First-principles data

With r²SCAN, we obtain for the (001) surface of Y2MoO6 (P42/mnm) (ending in Y over 2 O) a specific surface energy of 1.0 J/m^2. Calculations on the monoclinic La₆N₃SeS₂(001) surface (C2/m, #12) (terminated by half a plane of N, with La and S beneath) with r²SCAN yield a specific surface energy of 1.1 J/m^2. With r²SCAN, we obtain for the orthorhombic WYB₄(010) surface (Pbam, #55) (B-terminated, with B and Y beneath) a specific surface energy of 2.7 J/m^2. Calculations on the (01-15) surface of delafossite LuAgO2 (R-3m) (ending in half a plane of Ag over O) with r²SCAN yield a specific surface energy of 1.1 J/m^2. Calculations on the triclinic CuGd₃O₆(1-10) surface (P-1, #2) (O-terminated, with O and O beneath) with r²SCAN yield a specific surface energy of 0.9 J/m^2. With r²SCAN, we obtain for the monoclinic ZnMg₄O₅(101) surface (C2/m, #12) (ZnMg4O5-terminated, with ZnMg4O5 beneath) a specific surface energy of 1.0 J/m^2. Calculations on the (100) surface of Ti5N2 (C2/c) (ending in half a plane of Ti over Ti and N) with r²SCAN yield a specific surface energy of 2.4 J/m^2. With r²SCAN, we obtain for the triclinic SrGa₂P₄O₁₄(112) surface (P-1, #2) (O-terminated, with half a plane of O and O beneath) a specific surface energy of 0.8 J/m^2. With r²SCAN, we obtain for the (10-14) surface of BaTa2V2O11 (R-3m) (ending in half a plane of Ta2O6 over V) a specific surface energy of 0.8 J/m^2. With r²SCAN+rVV10, we obtain for the monoclinic Au₃F₈(10-1) surface (P2₁/c, #14) (F-terminated, with AuF₂, F and Au beneath) a specific surface energy of 0.3 J/m^2. Calculations on the tetragonal HfBa₂O₄(001) surface (I4/mmm, #139) (O-terminated, with Ba beneath) with r²SCAN yield a specific surface energy of 0.6 J/m^2. Calculations on the monoclinic Na₂CrO₄·4H₂O(001) surface (P2₁/c, #14) (terminated by half a plane of Na, with H, O, O, H, NaOH, O₂H₂, OH, H, H, 2 O, Cr, Cr, 2 O, H, H, OH, O₂H₂, NaOH, H, O, O, H, 2 Na and H beneath) with r²SCAN yield a specific surface energy of 0.3 J/m^2. Calculations on the monoclinic LiBrO₄·H₂O(10-1) surface (C2/c, #15) (O-terminated, with BrO₂H beneath) with r²SCAN yield a specific surface energy of 0.2 J/m^2. Calculations on the rhombohedral Zn₂SeS(11-20) surface (R3m, #160) (Zn₂SeS-terminated, with Zn₂SeS beneath) with r²SCAN yield a specific surface energy of 0.5 J/m^2. Calculations on the (001) surface of Cu3MnS4 (I-42m) (ending in half a plane of Cu over 2 S) with r²SCAN yield a specific surface energy of 0.6 J/m^2. Calculations on the (10-10) surface of CaPd2Al3 (P6/mmm) (ending in half a plane of Al over Pd) with r²SCAN yield a specific surface energy of 1.4 J/m^2.